In$_{3}$MoO$_{6}$ in P1 by DFT (HSE06) → energy gap E$_{g}$ of the HSE06 starting point for one-shot GW 0.76 eV
Cu$_{2}$MnSnO$_{4}$ in P2/m, start: HSE06 by DFT (HSE06) → energy gap E$_{g}$ of the HSE06 starting point for one-shot GW 1.60 eV